Simulation summary

formula  functional  result
Al0.125Ga0.875As0.8125P0.1875/In0.25Ga0.75As0.3125P0.6875 on In0.25Ga0.75P(001)  HSE06 + spin-orbit coupling  ΔEc (second layer relative to the first layer) -0.045 eV; ΔEv (first layer relative to the second layer) 0.136 eV; computed Eg(first layer) 1.743 eV; computed Eg(second layer) 1.833 eV
InGaAs (81.25% In)/AlAsSb (18.75% Sb) interface on a (110) InP substrate  HSE06 + spin-orbit coupling  ΔEc (second layer relative to the first layer) 0.837 eV; ΔEv (first layer relative to the second layer) 0.306 eV; computed Eg(first layer) 0.460 eV; computed Eg(second layer) 1.603 eV
SiGe (43.75% Ge)/Si0.65625Ge0.28125Sn0.0625 interface on a (001) Si substrate  HSE06 + spin-orbit coupling  ΔEc (second layer relative to the first layer) -0.074 eV; ΔEv (first layer relative to the second layer) -0.052 eV; computed Eg(first layer) 0.816 eV; computed Eg(second layer) 0.691 eV
MgS/Zn0.25Mg0.75S on GaAs(001)  HSE06 + spin-orbit coupling  ΔEc (second layer relative to the first layer) -0.159 eV; ΔEv (first layer relative to the second layer) -0.319 eV; computed Eg(first layer) 4.534 eV; computed Eg(second layer) 4.055 eV
β-AlGaO3/β-Al1.25In0.25Ga0.5O3 on β-AlGaO3(−201)  a dielectric-dependent hybrid + spin-orbit coupling  ΔEc (second layer relative to the first layer) -0.117 eV; computed Eg(first layer) 6.335 eV; computed Eg(second layer) 6.067 eV
InAsP (62.5% P)/InAlP (93.75% In) interface on a (001) InP substrate  HSE06 + spin-orbit coupling  ΔEc (second layer relative to the first layer) 0.255 eV; ΔEv (first layer relative to the second layer) 0.273 eV; computed Eg(first layer) 0.956 eV; computed Eg(second layer) 1.483 eV
Zn0.375Cd0.375Mg0.25Se/Cd0.625Mg0.375S0.5Se0.5 on InP(110)  HSE06 + spin-orbit coupling  ΔEc (second layer relative to the first layer) -0.063 eV; ΔEv (first layer relative to the second layer) 0.310 eV; computed Eg(first layer) 2.127 eV; computed Eg(second layer) 2.374 eV
Zn0.3125Mg0.6875S/MgS on GaAs(001)  HSE06 + spin-orbit coupling  ΔEc (second layer relative to the first layer) 0.204 eV; ΔEv (first layer relative to the second layer) 0.397 eV; computed Eg(first layer) 3.933 eV; computed Eg(second layer) 4.534 eV